{"formula": "AlCHf₂ MAX phase", "xc": "PBEsol", "near-Fermi-level density of states (DOS, window half-width ≈ 0.2 eV) [states/eV per atom]": 0.292, "Hill shear modulus [GPa]": 111.3, "aggregate Young's modulus Y (VRH) [GPa]": 265.4, "elastic stiffness constant C11 [GPa]": 304.5, "elastic stiffness constant C12 [GPa]": 68.12, "elastic stiffness constant C13 [GPa]": 70.85}
{"formula": "Bi₂Ni", "sg": "C2/m", "case": "at a pressure of 1.5 GPa", "xc": "r²SCAN+rVV10", "near-Fermi-level density of states (DOS, window half-width ≈ 0.2 eV) [states/eV per atom]": 0.420}
{"formula": "Ir2Ru", "sg": "Immm", "xc": "r2SCAN", "near-Fermi-level density of states (DOS, window half-width ≈ 0.2 eV) [states/eV per atom]": 0.838, "mean magnitude of the group velocity on the Fermi surface [10⁵ m/s]": 6.071, "Hill shear modulus [GPa]": 245.8, "aggregate Young's modulus Y (VRH) [GPa]": 602.7, "VRH Poisson's ratio": 0.226, "polycrystalline longitudinal elastic wave velocity v_l [km/s]": 6.024}
{"formula": "S₅SeTi₃", "sg": "Cm", "xc": "optB88-vdW", "near-Fermi-level density of states (DOS, window half-width ≈ 0.2 eV) [states/eV per atom]": 0.158}
{"formula": "C₄NbSi₃", "sg": "P3m1", "xc": "GFN1-xTB (tight binding)", "near-Fermi-level density of states (DOS, window half-width ≈ 0.2 eV) [states/eV per atom]": 0.539}
{"formula": "rock-salt ScSe", "sg": "Fm-3m", "xc": "r2SCAN", "near-Fermi-level density of states (DOS, window half-width ≈ 0.2 eV) [states/eV per atom]": 0.608, "mean magnitude of the group velocity on the Fermi surface [10⁵ m/s]": 6.610, "direction-averaged Drude plasma frequency [eV]": 6.006, "(ρλ)_avg over directions [10⁻¹⁶ Ω m²]": 9.594, "energy difference ΔE with respect to the P63/mmc phase [meV atom⁻¹]": 34.41}
{"formula": "BaBrPtSr", "sg": "P2₁/m", "case": "with the lattice vectors of BaSrPtI", "xc": "OFR2", "near-Fermi-level density of states (DOS, window half-width ≈ 0.2 eV) [states/eV per atom]": 0.410}
{"formula": "LaPt2Zn3", "sg": "P6/mmm", "xc": "WC", "near-Fermi-level density of states (DOS, window half-width ≈ 0.2 eV) [states/eV per atom]": 0.453}
{"formula": "MoPt4", "sg": "I4/m", "case": "+1% biaxial strain in the (001) plane, other dimensions held", "xc": "WC", "near-Fermi-level density of states (DOS, window half-width ≈ 0.2 eV) [states/eV per atom]": 0.951}
{"formula": "La₂NiSi₃", "sg": "Pmm2", "xc": "r²SCAN+rVV10", "near-Fermi-level density of states (DOS, window half-width ≈ 0.2 eV) [states/eV per atom]": 0.426}
{"formula": "Ge₃MoSiW", "sg": "Amm2", "xc": "HSE06", "near-Fermi-level density of states (DOS, window half-width ≈ 0.2 eV) [states/eV per atom]": 0.065}
{"formula": "AgPd₂Zn", "sg": "P4/mmm", "xc": "HSE06", "near-Fermi-level density of states (DOS, window half-width ≈ 0.2 eV) [states/eV per atom]": 0.196, "mean magnitude of the group velocity on the Fermi surface [10⁵ m/s]": 10.77, "Hill shear modulus [GPa]": 44.50, "aggregate Young's modulus Y (VRH) [GPa]": 119.8, "elastic stiffness constant C11 [GPa]": 174.9, "elastic stiffness constant C12 [GPa]": 93.82}